DFT results

At the RPBE + defect scattering theory level, substitutional Zr in Ag (silver) [Fm3̄m, #225] shows a residual resistivity per atomic percent in the dilute limit of 13.1 μΩ cm per at.%.
At the DFT-HSE06 level, tetragonal (P42/nmc) ZrO2 with Gd on 12.5% of the cation sites, Ge on 6.25% of the cation sites and compensating vacancies on 3.12% of the O sites (stress-free, one quasi-random Zr26Gd4Ge2O62 cell) (remark: not checked against measurements; the tetragonal cell is distorted, and is tetragonal only on average; 4f levels left out) shows a computed band gap (counting any defect levels) of 5.5 eV.
According to harmonic transition-state theory on optB88-vdW//rev-vdW-DF2, the bond-breaking step that turns adsorbed SiH₂CH₂CHCH₂ into adsorbed SiHCH₂CHCH₂ plus hydrogen adatom on Co/Si-terminated CoSi₂(110) (remark: the same calculation in rev-vdW-DF2 missed its lab check on barriers; the surface itself rearranges) has a log10 of the reverse rate constant in s⁻¹ at 300 °C, per site at unit coverages of 10.1.
At the B2GP-PLYP-D3(BJ)//ωB97X-D3(BJ) level, the gas-phase ion-pair formation e⁻ + ZnCpCl → ZnCl⁻ + Cp⁺ + e⁻ (remark: not checked against measurements) shows an Eth (thermochemical, 0 K) of 9.01 eV.
At the DFT-r2SCAN level, interstitial Ca in Al4Ca [I4/mmm] (remark: not checked against measurements) shows an effective defect formation energy in the stoichiometric compound at 300 °C of 3.89 eV.
At the r2SCAN+rVV10 level, a wurtzite AlN(0001) film sandwiched between two Al(110) electrodes under short-circuit boundary conditions (8 cation planes thick, fcc Al strained to fit the film, abrupt single-domain model, planes counted from the interface that the polarization points away from) (remark: not checked against measurements) shows a N(EF) in cation plane 7 of 0.0058 per eV per cation and a N(EF) in cation plane 8 of 0.051 per eV per cation.
According to r2SCAN + dilute-defect thermodynamics, Rh₂Si [Pnma, #62] (0.2 at.% excess Si) (remark: this method missed its lab check on diffusion in compounds) has a c-axis effective activation energy for diffusion mediated by Rh vacancies at 300 °C, E_f + Em of 2.05 eV, a Q_eff ∥ c (300 °C, Si antisite-vacancy pair, formation + migration) of 1.44 eV, a Q_eff (Rh interstitial, ∥ c, 300 °C), formation plus migration of 5.60 eV and a Q_eff (Si interstitial, ∥ c, 300 °C), formation plus migration of 3.22 eV.
According to r2SCAN+rVV10, EtCOOH adsorbed on 4H-SiC(0001), with one OH on each top Si atom (coverage 1.02 per nm², intact) (remark: not checked against measurements; an idealized termination) has an adsorption energy E_ads (negative = exothermic) of -0.68 eV.
At the binary-encounter-Bethe (BEB) theory on Hartree-Fock orbitals with an ωB97M-V threshold level, gaseous Hf(NMe2)(OEt) (name: (dimethylamido)(ethoxo)hafnium) (remark: not checked against measurements; Hartree-Fock's electronic state may differ from DFT's) shows a total electron-impact ionization cross section at 50 eV of 18.9 Å², a total electron-impact ionization cross section at 70 eV of 19.8 Å², a total electron-impact ionization cross section at 100 eV of 19.1 Å², a total electron-impact ionization cross section at 200 eV of 15.1 Å², a total electron-impact ionization cross section at 500 eV of 8.87 Å² and a total electron-impact ionization cross section at 1000 eV of 5.38 Å².
At the rev-vdW-DF2 level, BuOH adsorbed on bare Ru(0001) (coverage 0.99 per nm², intact) shows a minimum O-Ru distance between adsorbate O and surface Ru of 2.25 Å.
According to r2SCAN+rVV10, initially bare α-quartz SiO2(0001), closed by siloxane bridges, after adsorbing 1.4 HCl per nm² (1.44 nm² cell) (remark: a rebuilt layer, which a real surface needn't reach) has a mean Bader charge before modification of surface O bonded to 1 H of the added atoms of -1.68 e, a mean atoms-in-molecules (AIM) Bader charge after the modification for surface O having 1 added H in its coordination shell of -1.49 e, a mean interatomic distance, prior to modification, along the O–Si back bonds that stay intact, for surface O binding 1 added H of 1.623 Å and an average backbond length to Si after the modification for surface O bound to 1 of the added H (intact backbonds only) of 1.601 Å.
At the harmonic transition-state theory on RPBE//rev-vdW-DF2 level, the reaction O2* → 2 O* on Ir(111) precovered with 1.2 (EtCp) per nm² (1.61 nm² cell) shows a log10(k1/s⁻¹), forward step, T = 200 °C of 11.0, a log10(k1/s⁻¹), forward step, T = 300 °C of 11.4, a log10(k1/s⁻¹), forward step, T = 400 °C of 11.6 and a log10 of the reverse rate constant in s⁻¹ at 300 °C, per site at unit coverages of -5.9.
At the DFT-PBEsol level, substitutional Ir in alpha-titanium [P6₃/mmc, #194] (remark: this method missed its lab check) shows a lowest eigenvalue of the elastic dipole tensor (positive for lattice expansion) of -8.3 eV, an intermediate eigenvalue of the elastic dipole tensor (positive for lattice expansion) of -4.0 eV and a highest principal component of the elastic dipole tensor, P_max (positive for expansion of the host) of 1.9 eV.
According to r2SCAN+SOC + Boltzmann transport with a constant relaxation time, BiPtSe [P2₁3, #198] (r2SCAN structure) (remark: the same calculation in r2SCAN missed its lab check on Hall coefficients for a constant mean free path; the mean Hall coefficient's sign depends on the scattering that is assumed) has a weak-field ordinary Hall coefficient at 295 K of -4.95 ×10⁻¹⁰ m³/C.
According to HSE06 on r2SCAN geometries, an In atom (bonded to 5 O at 2.07 to 2.18 Å) in In-Ga-Zn oxide (amorphous, 5:1:6 metal atomic ratio) (defect-free, quenched sample 4) (remark: such values missed their lab check, which had only other elements; a learned potential made the glass) has a C_Q(¹¹⁵In) of 242 MHz.
According to transition-state theory on r2SCAN+rVV10, the reaction B-N + NH3 → B-NH2 + H-N of one molecule with one B-N bond in threefold-coordinated (sp²) amorphous BN (at one 1.47 Å bond picked as typical, with the attacked B bonded to 3 N, and the leaving N to 3 B at angles of 110° and 122° to the bond) (remark: not checked against measurements; the glass is a bond-switching model; other bonds change too; includes the molecule's move from another atom, where it may react more easily; the attacked bond doesn't fully break; no tunnelling or back reaction) has a log10 of the frequency factor in s⁻¹ at 25 °C, zero-point term included of 15.7, a log₁₀ of the elementary-step rate constant in s⁻¹ once the molecule has reached the bond, at 400 °C of -2.7, a log10 of the frequency factor in s⁻¹ at 400 °C, zero-point term included of 14.2, a log₁₀ of the elementary-step rate constant in s⁻¹ once the molecule has reached the bond, at 900 °C of 4.1 and a log10 of the frequency factor in s⁻¹ at 900 °C, zero-point term included of 13.7.
According to r2SCAN+rVV10, the reaction Al* + 3 F* + Hacac(g) → Al vacancy + AlF2(acac)(g) + HF(g) at a top Al atom (originally bonded to 5 F) on alpha-AlF₃(112̄0) (1.39 nm² cell) (remark: this method missed its lab check on which materials etch) has an overall ΔE per removed atom of 3.09 eV.
At the r2SCAN with HSE06 band edges level, Cu incorporated on the Si sublattice in sinoite (disilicon dinitride oxide) (remark: this method missed its lab check) shows a highest stable charge q of 1 e and a minimum stable charge q_min of -3 e.
According to ωB97M-V//PBE0-D3(BJ), the gas-phase reaction Ba(OAc)2 → Ba(OAc) + OAc (remark: not checked against measurements) has a bond dissociation energy at 298 K (as an enthalpy) of 534.8 kJ/mol, a Gibbs free energy of reaction at 298 K and 1 bar of 488 kJ/mol, a Gibbs free energy of reaction at 500 K and 1 bar of 452 kJ/mol and a Gibbs free energy of reaction at 700 K and 1 bar of 417 kJ/mol.
At the ωB97M-V//ωB97X-D3(BJ) level, the gas-phase dissociation HfH(NMe2)3⁻ → Hf(NMe2)3⁻ + H (remark: not checked against measurements; more diffuse functions might bind the anion more; the ion is at best metastable) shows a 0 K dissociation energy of 2.83 eV.
At the RPBE on rescaled r2SCAN geometries level, W₂C (ditungsten carbide) [P3̄1m, #162] shows a ΔEf of 0.0 eV/atom. Measurements on W2C (phase not stated) find a formation enthalpy of -0.0911 eV/atom (298 K, combustion calorimetry).
According to DFT-HSE06, Hf₀.₅Zr₀.₅O₂:Al (Pca2₁, 6.25% cation-site substitution, 1.56% of O sites vacant for charge balance) (stress-free, one quasi-random Hf15Zr15Al2O63 cell) (remark: not checked against measurements) has an orientationally averaged ε∞ of 4.46.
At the DFT-HSE06 level, an N vacancy near the interface of SiO2 on GaN(1-100) (3.4 Å into the GaN from interface 2, at a site bonded to 4 Ga) (remark: one site in one model) shows an integrated spin density in charge state +2 of 1 μ_B, a d_min(Ga–Ga) across the vacancy, q = +2 of 3.38 Å and a largest atomic Hirshfeld spin population, on Ga, charge state +2 of 0.19 μ_B.
According to scalar-relativistic PBE0, an isolated pair of neutral Al and Sb atoms (lowest electronic state found, head-on collision, by centre-of-mass energy) (remark: not checked against measurements) has a minimum interatomic separation R_min in a collision at 1000 eV of 0.541 Å.